According to DFT (r2SCAN), S on O's site next to a vacancy of Si in alpha-quartz SiO2 [P3221] (charge 0) has a q<sub>Bader</sub>(O) averaged over 2 atoms 3.8 Å from the defect center of -1.62 e. According to r2SCAN on r2SCAN+rVV10 geometries, a surface O atom (bonded to O and 3 Hf; 1.4 Å below the adsorbate-free surface's top heavy atom) beside reacted F2 (split into 2 × F (on Hf)) on hydroxylated m-HfO<sub>2</sub>(-111) slab with 2.3 singly coordinated and 2.3 bridge-bonded OH groups per nm² of surface (surface coverage 0.76 nm⁻²) (remark: other products may be lower; less sure, as electrons probably drifted into a level that the hole pulls down) has a Bader atomic charge q(O) in the core-hole final state, hole charge counted of -0.40 e. At the DFT (r2SCAN) level, Cd on the Al site in alpha-Al<sub>2</sub>O<sub>3</sub> (charge -1, atom: O with 3 Al at 1.81 to 1.93 Å and 1 Cd at 2.32 Å, 2.3 Å from the defect) shows a QTAIM atomic charge of O in the ground state of -1.62 e and an O Bader charge variation ΔQ with respect to the perfect lattice of 0.05 e.